Calculated properties

a P6/mmm TiB<sub>2</sub> (10-11)/I4/mcm CuAl<sub>2</sub> (110) stack was studied in r2SCAN+rVV10, where its work of separation per unit area equals 2.77 J/m², its closest atomic contact across the interface equals 2.12 Å and its contact potential difference Φ(film) − Φ(substrate) equals 0.12 eV.
Within r2SCAN+rVV10 with HSE06 band edges, I4/mmm Li<sub>2</sub>CN<sub>2</sub> (101) with a P-62m Pd<sub>2</sub>Si (11-21) overlayer (remark: this method failed a lab check: a barrier's change between two metals on one substrate) is found to have an n-SBH of 2.23 eV and a p-SBH of 2.68 eV.
Within r2SCAN+rVV10 with HSE06 band edges, Tl(0001) on Cu2O(111) (cuprite structure) is found to have an n-SBH of 0.84 eV.
a Fm-3m PtSn<sub>2</sub> (111)/R-3m MoB<sub>2</sub> (10-14) stack was studied in r2SCAN+rVV10, where its work of separation per unit area equals 1.79 J/m², its closest atomic contact across the interface equals 2.44 Å and its contact potential difference Φ(film) − Φ(substrate) equals -0.52 eV.
As in place of Si at the interface of CoSi2(111) on Si(111), type A (1.95×10¹⁴ per cm²) was studied in r2SCAN (remark: the contact is strongly strained; an idealized interface; this method failed its lab check), where its energy change on moving the impurity from bulk silicon to the interface equals -0.30 eV, its E(solute at interface) − E(solute in bulk CoSi<sub>2</sub>) equals -0.51 eV and its impurity energy in bulk CoSi<sub>2</sub> relative to bulk silicon equals 0.20 eV.
Within r2SCAN with HSE06 band edges, the interface between NbIr and ZnO (0001) (remark: this method failed its lab check) is found to have an n-SBH of -0.73 eV and a p-SBH of 3.23 eV.
monolayer GaSe supported on Sb (01-12) was studied in r2SCAN+rVV10, where its rigid work of separation equals 0.278 J/m², its work function Φ of the contact equals 4.199 eV and its vacuum-level shift ΔE<sub>vac</sub> upon sheet adsorption equals -0.115 eV.
Within r2SCAN with HSE06 band edges, Nb3Ge on In2AsP(001) (remark: this method failed its lab check) is found to have an n-SBH of 0.10 eV and a p-SBH of 0.65 eV.
Within r2SCAN, crystalline Re<sub>3</sub>W in contact with amorphous HfO<sub>2</sub>, with 4.5 interfacial O atoms per nm² (remark: a learned potential made the glass; this method failed its lab check) is found to have a WF_eff of 4.511 eV.
P63/mmc Zr(0001) on R3m Ga3PO7(11-20) was studied in r2SCAN+rVV10, where its closest atomic contact across the interface equals 2.00 Å.
Within r2SCAN with HSE06 band edges, the interface between CuZn and BP (001) (remark: this method failed its lab check) is found to have an n-SBH of 1.04 eV and a p-SBH of 0.91 eV.
Within r2SCAN+rVV10, a P-42<sub>1</sub>m BaSe<sub>3</sub> (101)/R-3m Sb<sub>2</sub>Te<sub>3</sub> (0001) stack is found to have a work of separation per unit area of 0.35 J/m², a closest atomic contact across the interface of 3.29 Å and an interfacial dipole energy of -0.24 eV.
Within r2SCAN+rVV10 with HSE06 band edges, a V (110) coating on ZrO<sub>2</sub> (001) (tetragonal zirconia structure) is found to have an n-SBH of 1.02 eV.
Within r2SCAN+rVV10 with HSE06 band edges, an Au (001) coating on LaOBr (001) (matlockite type) is found to have an n-SBH of 2.04 eV.
the Zn<sub>0.125</sub>Mg<sub>0.875</sub>S<sub>0.3125</sub>Se<sub>0.6875</sub>/Zn<sub>0.5</sub>Cd<sub>0.5</sub>Se heterojunction (substrate: InP(001)) was studied in HSE06+SOC, where its conduction-band offset (second layer minus the first layer) equals -0.856 eV, its valence-band offset (first layer minus the second layer) equals -0.799 eV, its theoretical band gap of the first layer equals 3.406 eV and its theoretical band gap of the second layer equals 1.751 eV.
a F-43m SiC (110)/P-3m1 TiS<sub>2</sub> (0001) stack was studied in r2SCAN+rVV10, where its work of separation per unit area equals 0.59 J/m², its closest atomic contact across the interface equals 2.31 Å and its interfacial dipole energy equals -0.28 eV.